Simulation summary

* orthorhombic ordered Si0.5Ge0.5 (#44), +1.6% uniaxial strain along [100]: GFN1-xTB (tight binding) theoretical E_g 0.17 eV [experimental value: Si0.5Ge0.5 (alloy, amorphous): optical gap = 1.43 eV (film, hydrogenated a-Si,Ge:H, about 50 at.% Ge, magnetron sputtered, Tauc plot)]
* monoclinic SnSi5Ge6 (#8), +2.4% uniaxial strain along [100]: HSE06@PBE theoretical E_g 0.69 eV
* wurtzite AlN: DFT-PBE theoretical E_g 4.06 eV [experimental value: band gap = 6.2 eV (wurtzite, 300 K, direct)]
* hexagonal TiSiO4 (#186), +1% biaxial strain in the (0001) plane, other dimensions held: DFT-r2SCAN theoretical E_g 4.46 eV
* ZnHgS2 (P3m1): DFT-PBE theoretical E_g 0.37 eV
* orthorhombic Ta3TiC4 (#47), +3% uniaxial strain along [010]: DFT (LDA) theoretical E_g 0.00 eV
* hexagonal TiO2 (#180): DFT-HSE06 theoretical E_g 5.03 eV [experimental value: TiO2 (phase not stated): band gap = 3.05 eV (at T above 800 K)]
* CaPbSn2O6 (P4/mmm): DFT-HSE06 theoretical E_g 2.90 eV